Simulation summary

We ran r²SCAN with HSE06 band edges on V vacancy in BaZn3V2O8(OH)2 (R-3m) (remark: By its imaginary polar vibration the perfect crystal would distort at 0 K, and these numbers are for the undistorted form) and found that its number of singly occupied orbitals in the -5 charge state is 0.00.
When Li on Ga's site in wurtzite GaN (P63mc) is calculated with r²SCAN with HSE06 band edges (remark: further charges may be stable), the number of singly occupied orbitals in the 0 charge state is 2, the number of singly occupied orbitals in the -1 charge state is 1 and the number of singly occupied orbitals in the -2 charge state is 0.00.